Q: What does r²SCAN give for orthorhombic LiCaP in #62?
A: The calculated energy gap is 1.66 eV.

Q: What does r²SCAN+rVV10 give for hexagonal Rh3PbB2 in #191?
A: The plasma frequency along the direction where it is highest is 5.44 eV and the ωp,max/ωp,mid is 2.0.

Task: estimate the r²SCAN+rVV10 result for trigonal Ba4Cd21Te5 in #150.
Answer: net magnetic moment μ 0.00 Bohr magnetons per atom

Task: estimate the r²SCAN result for orthorhombic LaAgSn2O6 in #31.
Answer: ρ 7.43 g/cm3, energy relative to competing phases 94 meV/atom and E_coh per atom 5.07 eV per atom

Q: What does r²SCAN give for HoCuSnCl6 in R3?
A: The static relative permittivity is 12.5.

Task: estimate the HSE result for monoclinic CaBe2Cl6 in #15.
Answer: calculated energy gap 6.96 eV

Q: What does HSE give for CsGaS2-mC16 in C2/c?
A: The calculated direct gap Eg^dir is 4.31 eV.

Task: estimate the HSE result for maricite-type AgMgVO4.
Answer: calculated energy gap 3.82 eV